First-principles data

According to DFT (r2SCAN), LiFeS2 (P3m1, No. 156) has a calculated band gap of 0.93 eV.
According to hybrid DFT (HSE06), AcRhTe (F-43m, No. 216) has a calculated least direct gap of 0.73 eV.
According to DFT (r2SCAN), BaSiB2O6 (P212121, No. 19) has a net moment of 0.00 μB/atom.
According to DFT (r2SCAN), NaLiO (P213) has a density of 2.25 g/cm³, an energy above competing phases of 37 meV/atom and a cohesive energy of 3.46 eV/atom.